Compound, Space group, System, Theory, "Resistivity times mean free path, ρλ (along c) [10⁻¹⁶ Ω m²]"
V2RhGa, No. 123, -, r2SCAN, 9.315
CuGaSn, No. 129, -, r2SCAN, 11.78
CaRuRhP2, No. 119, same cell size and shape as SrRuRhP2, PBEsol, 20.09
Ag2Cu3Ge, No. 166, -, PBEsol, 7.921
Ru3Rh2Ag, No. 156, -, r2SCAN, 13.14
Mg3Pt2Cu, No. 123, -, r2SCAN, 11.21
LaMgAg2In2, P-3m1, on the lattice of SrMgAg2In2, PBEsol, 16.27
SrYAu2Ga2, P-3m1, -, r2SCAN, 21.19